[DFT-PBEsol] LaLuO3 (#156), +1.5% biaxial strain in the (0001) plane, other dimensions held: energy relative to the unstrained cell = 6.846 meV/atom, mean in-plane stress, positive in tension = 5.327 GPa
[DFT-PBE] PtSe2, sheet, +1.5% biaxial strain in its plane (remark: doubtful: it includes the strain energy of another functional's geometry): energy relative to the unstrained cell = -4.637 meV/atom
[DFT-PBEsol] TaNbO4 (#47), +2.4% uniaxial strain along [010], other dimensions held (remark: doubtful): energy relative to the unstrained cell = 10.76 meV/atom
[CHGNet 0.3.0 (machine-learned potential)] VOF (#14), +1% uniaxial strain along [001], other dimensions held: energy relative to the unstrained cell = 0.757 meV/atom, uniaxial stress, positive in tension = 2.150 GPa
[PET-OMat-S (machine-learned potential)] PtNi5Si3 (Amm2), +2.4% biaxial strain in the (001) plane (remark: doubtful: it relaxed to a cell whose proportions differ from the given one's by over 8%): energy relative to the unstrained cell = 9.132 meV/atom, mean in-plane stress, positive in tension = 4.881 GPa
[DFT-PBEsol] GaAlPAs (#25), +0.5% biaxial strain in the (001) plane: energy relative to the unstrained cell = 0.409 meV/atom, mean in-plane stress, positive in tension = 0.603 GPa
[PET-OMat-S (machine-learned potential)] Mo3Mn3IrPt (#6), +4.5% biaxial strain in the (001) plane: energy relative to the unstrained cell = 45.12 meV/atom, mean in-plane stress, positive in tension = 10.86 GPa
[MACE-MPA-0 (machine-learned potential)] TaCrMoC3 (#156), +2% biaxial strain in the (0001) plane: energy relative to the unstrained cell = 12.88 meV/atom, mean in-plane stress, positive in tension = 9.952 GPa
[DFT-PBE] TaNbSe5 (#8), -1.5% uniaxial strain along [001]: energy relative to the unstrained cell = 0.827 meV/atom, uniaxial stress, positive in tension = -0.328 GPa
[DFT-PBEsol] Pd2InAl3 (#42), +1% biaxial strain in the (100) plane (remark: doubtful): energy relative to the unstrained cell = 1.458 meV/atom
[SevenNet-0 (machine-learned potential)] NaLaRu2O6 (#121), -0.8% biaxial strain in the (001) plane: energy relative to the unstrained cell = 0.863 meV/atom, mean in-plane stress, positive in tension = -1.439 GPa
[rigid-ion Morse (force field)] Zn2SnGeO6 (#146), +3% uniaxial strain along [0001], other dimensions held: energy relative to the unstrained cell = 10.11 meV/atom, uniaxial stress, positive in tension = 10.37 GPa